bare W(110), inhibitor layer of aniline (bound by aniline → C6H6N* + ½ H2), 1.48 nm² cell by rev-vdW-DF2//r²SCAN+rVV10 (remark: r2SCAN+rVV10 missed its lab check on layers' densities and losses; the full layer's count is a toss-up) => ΔE per molecule added, θ = 1.3 → 2 nm⁻² -2.36 eV, ΔE per molecule added, θ = 2 → 2.7 nm⁻² -0.90 eV
bare Ru(0001), inhibitor layer of CF3COOH (bound by CF3COOH → C2O2F3* + ½ H2), 1.57 nm² cell by RPBE//r²SCAN+rVV10 (remark: r2SCAN+rVV10 missed its lab check on layers' densities and losses) => ΔE per molecule added, θ = 4.4 → 5.1 nm⁻² 0.12 eV, ΔE per molecule added, θ = 5.1 → 5.7 nm⁻² 1.48 eV, ΔE per molecule added, θ = 5.7 → 6.3 nm⁻² 2.24 eV, ΔE per molecule added, θ = 6.3 → 7 nm⁻² 5.05 eV
clean copper (111) surface, inhibitor layer of butylphosphonic acid (bound by BuPO3H2 → PC4H10O3* + ½ H2), 1.48 nm² cell by r²SCAN+rVV10 (remark: this method missed its lab check on layers' densities and losses) => ΔE per molecule added, θ = 4 → 4.7 nm⁻² -2.03 eV, ΔE per molecule added, θ = 4.7 → 5.4 nm⁻² -0.71 eV, ΔE per molecule added, θ = 5.4 → 6.1 nm⁻² 0.37 eV
clean TiN(100) surface, inhibitor layer of hexamethyldisilazane (bound by SiMe3(NHSiMe3) → Si2C6H18N* + ½ H2), 1.78 nm² cell by optB88-vdW//r²SCAN+rVV10 (remark: r2SCAN+rVV10 missed its lab check on layers' densities and losses; its electronic state is in doubt) => ΔE per molecule added, θ = 0 → 0.6 nm⁻² -0.89 eV, ΔE per molecule added, θ = 0.6 → 1.1 nm⁻² -1.20 eV, ΔE per molecule added, θ = 1.1 → 1.7 nm⁻² -1.39 eV, ΔE per molecule added, θ = 1.7 → 2.2 nm⁻² 1.41 eV
amorphous SiO<sub>2</sub> with 4.1 OH per 100 Å² of surface, inhibitor layer of chlorotrimethylsilane (bound by SiMe3Cl + H* → SiC3H9* + HCl), 1.45 nm² cell by ωB97M-V//r²SCAN+rVV10 (remark: r2SCAN+rVV10 missed its lab check on layers' densities and losses; one patch of a glass that a learned potential made; the slab has a lower form; this layer may not form) => ΔE per molecule added, θ = 0 → 0.7 nm⁻² -0.39 eV, ΔE per molecule added, θ = 0.7 → 1.4 nm⁻² -0.40 eV, ΔE per molecule added, θ = 1.4 → 2.1 nm⁻² -0.20 eV, ΔE per molecule added, θ = 2.1 → 2.8 nm⁻² -0.04 eV, ΔE per molecule added, θ = 2.8 → 3.4 nm⁻² 0.04 eV
bare Mo(110) substrate, ordered monolayer of the thiol C12H26S (R-SH → RS* + ½ H2, R = dodecyl) by optB88-vdW on rev-vdW-DF2 geometries (remark: not checked against measurements; a small difference, which magnifies errors) => energy change per molecule added on taking the packing density from 3.58 to 4.09 per nm² (negative if energy is released) -3.5 eV, energy change per molecule added on taking the packing density from 4.09 to 4.77 per nm² (negative if energy is released) -3.8 eV
α-Al<sub>2</sub>O<sub>3</sub>(0001) (hydroxylated, 15.3 μ-OH/nm²), ordered monolayer of the aminosilane C8H21NSi (O-H* + R-SiMe2(NMe2) → O-SiMe2R* + HNMe2, R = butyl) by r²SCAN+rVV10 on rev-vdW-DF2 geometries (remark: not checked against measurements; a small difference, which magnifies errors) => energy change per molecule added on taking the packing density from 2.04 to 2.56 per nm² (negative if energy is released) -0.7 eV, energy change per molecule added on taking the packing density from 2.56 to 3.41 per nm² (negative if energy is released) 2.6 eV
bare Ag(111) substrate, ordered monolayer of the thiol C6H6S (R-SH → RS* + ½ H2, R = phenyl) by optB88-vdW on rev-vdW-DF2 geometries (remark: not checked against measurements; without the metal adatoms that real thiolates bind; a small difference, which magnifies errors) => energy change per molecule added on taking the packing density from 3.47 to 3.97 per nm² (negative if energy is released) -1.1 eV, energy change per molecule added on taking the packing density from 3.97 to 4.63 per nm² (negative if energy is released) -1.1 eV
amorphous HfO<sub>2</sub> with 6.7 OH per 100 Å² of surface, inhibitor layer of trimethoxy(propyl)silane (bound by Si(nPr)(OMe)3 + H* → SiC5H13O2* + CH4O), 1.19 nm² cell by ωB97M-V//r²SCAN+rVV10 (remark: r2SCAN+rVV10 missed its lab check on layers' densities and losses; one patch of a glass that a learned potential made) => ΔE per molecule added, θ = 0 → 0.8 nm⁻² -1.07 eV, ΔE per molecule added, θ = 0.8 → 1.7 nm⁻² -1.19 eV, ΔE per molecule added, θ = 1.7 → 2.5 nm⁻² -0.67 eV, ΔE per molecule added, θ = 2.5 → 3.3 nm⁻² 0.13 eV
amorphous Si3N4 with 4.3 NH2 and 4.3 NH per nm², inhibitor layer of benzotriazole (bound by benzotriazole + NH2* → C6H4N3* + NH3), 1.16 nm² cell by HSE06-D3(BJ)//r²SCAN+rVV10 (remark: r2SCAN+rVV10 missed its lab check on layers' densities and losses; one patch of a glass that a learned potential made; the slab has a lower form) => ΔE per molecule added, θ = 0 → 0.9 nm⁻² -0.56 eV, ΔE per molecule added, θ = 0.9 → 1.7 nm⁻² -0.47 eV, ΔE per molecule added, θ = 1.7 → 2.6 nm⁻² -0.24 eV, ΔE per molecule added, θ = 2.6 → 3.4 nm⁻² -0.10 eV, ΔE per molecule added, θ = 3.4 → 4.3 nm⁻² 0.53 eV
pristine m-WO<sub>3</sub>(001), ordered monolayer of the sulfonic acid C18H38O3S (R-SO3H → RSO3* + H*, R = octadecyl, H* on a surface anion) by rev-vdW-DF2 (remark: not checked against measurements; a small difference, which magnifies errors; at one density or more, protons moved, so the layer isn't quite the equation's product) => energy change per molecule added on taking the packing density from 1.84 to 3.69 per nm² (negative if energy is released) -2.8 eV
pristine Cu<sub>2</sub>O(111), ordered monolayer of the thiol C6H5F9S (R-SH → RS* + H*, R = 1H,1H,2H,2H-perfluorohexyl, H* on a surface anion) by rev-vdW-DF2 (remark: not checked against measurements; a non-stoichiometric surface may be more stable; a small difference, which magnifies errors; at one density or more, includes a rearrangement of the surface) => energy change per molecule added on taking the packing density from 1.61 to 2.15 per nm² (negative if energy is released) -2.3 eV, energy change per molecule added on taking the packing density from 2.15 to 3.23 per nm² (negative if energy is released) -1.6 eV
wurtzite CoO(0001) with 5.7 bridging OH per nm² (a model of cobalt's native oxide), inhibitor layer of 3-hexyne (bound by hexyne + H* → C6H11*), 1.40 nm² cell by r²SCAN+rVV10 (remark: this method missed its lab check on layers' densities and losses; this layer may not form) => ΔE per molecule added, θ = 0 → 0.7 nm⁻² -2.09 eV, ΔE per molecule added, θ = 0.7 → 1.4 nm⁻² -2.12 eV, ΔE per molecule added, θ = 1.4 → 2.1 nm⁻² -1.91 eV, ΔE per molecule added, θ = 2.1 → 2.8 nm⁻² -1.71 eV, ΔE per molecule added, θ = 2.8 → 3.6 nm⁻² -1.14 eV